First-principles data

## rhombohedral HfS2 [R-3m, No. 166]
rev-vdW-DF2 results
atomic volume: 22.3 A^3/atom

## Ce2CuO4 [I4/mmm]
PBEsol results
atomic volume: 12.9 A^3/atom

## monoclinic NbHfPt2S8 [C2/m, No. 12]
rVV10 results
atomic volume: 20.4 A^3/atom

## tetragonal LaAu6Si2 [P4/mmm, No. 123], +0.8% (001) biaxial strain
r2SCAN+rVV10 results
atomic volume: 18.5 A^3/atom

## Nb4WSe10 [R3m]
rVV10 results
atomic volume: 22.5 A^3/atom

## orthorhombic Li5NBr2 [Immm, No. 71]
r2SCAN results
atomic volume: 17.0 A^3/atom

## orthorhombic Ru3Cu [Pmm2, No. 25]
LDA results
atomic volume: 12.7 A^3/atom

## trigonal TaRe2S4Se2 [P3m1, No. 156]
r2SCAN+D3(BJ) results
atomic volume: 20.1 A^3/atom